DFT results

| formula | symmetry | case | functional | result | measured |
|---|---|---|---|---|---|
| CdMg2Se2S | Cmc21, #36 | As at the Se position, 8.33% As doping | DFT-r2SCAN | lattice constant a 12.62 Å; lattice constant b 7.283 Å; lattice constant c 6.765 Å; mean distance from the doped site to its 4 nearest neighbours 2.625 Å; change in volume per atom 0.263 % | - |
| MoWP3As | Cm, #8 | Se at the As position, 25% Se doping | DFT-PBE | lattice constant a 8.694 Å; lattice constant b 3.235 Å; lattice constant c 7.558 Å; mean distance from the doped site to its 6 nearest neighbours 2.593 Å; change in volume per atom 0.481 % | - |
| Zn2CdO3 | P63mc, #186 | N at the O position (next to 3 Cd and 1 Zn), on 1 of 18 sublattice sites | DFT-r2SCAN | lattice constant a 3.326 Å; lattice constant c 16.65 Å; mean distance from the doped site to its 4 nearest neighbours 2.097 Å; change in volume per atom 0.004 % | - |
| MoWS2Te2 | P3m1, #156 | Cl at the S position (site 4 of 4), 25% Cl doping | PBE+D3(BJ) | lattice constant a 3.314 Å; lattice constant c 26.20 Å; mean distance from the doped site to its 3 nearest neighbours 2.578 Å; change in volume per atom 1.152 % | - |
| Mg3NP | Pnma | - | DFT-PBE | lattice constant a 5.923 Å; lattice constant b 8.366 Å; lattice constant c 5.929 Å | - |
| HfZr5N6 | P-1 | Sc substituting for Zr (site 2 of 3), 1 in 10 | DFT-PBEsol | lattice constant a 3.207 Å; lattice constant b 5.553 Å; lattice constant c 8.489 Å; mean distance from the doped site to its 6 nearest neighbours 2.262 Å; change in volume per atom -0.469 % | - |
| Sn2SSe3 | P3m1, #156 | Bi at the Sn position (next to 6 Se), 12.5% Bi doping | PBE+D3(BJ) | lattice constant a 3.822 Å; lattice constant c 11.91 Å; mean distance from the doped site to its 6 nearest neighbours 2.834 Å; change in volume per atom 1.338 % | - |
| ZnMgSe2 | R3m, #160 | P at the Se position (next to 3 Mg and 1 Zn), on 1 of 14 sublattice sites | DFT (LDA) | lattice constant a 4.019 Å; lattice constant c 20.06 Å; mean distance from the doped site to its 4 nearest neighbours 2.410 Å; change in volume per atom -0.470 % | - |
| bcc Fe | Im-3m, #229 | - | DFT-PBEsol | lattice constant a 2.786 Å; density 8.581 g/cm³; mean distance to the nearest neighbour 2.412 Å; shortest distance between two atoms 2.412 Å | a = 2.87 Å (298 K), density 7.87 g/cm³ (α, bcc, 298 K) |
| NbHf3N4 | Pm-3m, #221 | Zr at the Hf position, 16.7% Zr doping | DFT-PBE | lattice constant a 4.522 Å; mean distance from the doped site to its 6 nearest neighbours 2.290 Å; change in volume per atom 0.468 % | - |
| AlTaTiC | P-3m1, #164 | - | DFT-PBE | lattice constant a 3.082 Å; lattice constant c 13.86 Å; density 7.804 g/cm³; mean distance to the nearest neighbour 2.329 Å; shortest distance between two atoms 2.114 Å | - |
| GaInPAs | Cm, #8 | Si at the P position (next to 2 Ga and 2 In), 11.1% Si doping | DFT-PBE | lattice constant a 13.72 Å; lattice constant b 4.121 Å; lattice constant c 11.76 Å; mean distance from the doped site to its 4 nearest neighbours 2.507 Å; change in volume per atom 0.209 % | - |